Computed values

RPBE//r2SCAN+rVV10 predicts that the etch step (*Si)2(*SiH)GeH + HF(g) → (*Si)(*SiH)GeHF + *SiH (HF breaking the Ge-Si back bond) on Si0.5Ge0.5(100)-(2×1), with one H on each dimer atom (at a site where one Ge atom starts bonded to H at 1.54, Si at 2.40, Si at 2.41, Si at 2.44 Å, 1.22 nm² cell) (remark: not checked against measurements; one random arrangement of the alloy) has an adsorption energy before reaction (negative if bound) of 0.04 eV and a reaction energy (from the separated reactants to the product) of 0.56 eV.
ωB97M-V//r2SCAN+rVV10 gives the reaction O-SiMe2(NMe2)* + N2O → O-SiMe(NMe2)(OMe)* + N2 (oxidant's insertion; following O-H* + SiMe2(NMe2)2 → O-SiMe2(NMe2)* + HNMe2; the grafted Si is bonded to one O of the surface) on α-cristobalite SiO2(101) with 4.9 single silanols per nm² (1.63 nm² cell) (remark: not checked against measurements) an adsorption energy before reaction (negative if bound) of -0.28 eV, a reaction energy (from the separated reactants to the separated products) of -3.52 eV, a reaction energy (from the separated reactants to the separated products, at the best site found) of -3.67 eV, a reaction energy (from the separated reactants to the adsorbed products, before desorption) of -3.69 eV and a desorption energy of the gaseous product of 0.17 eV.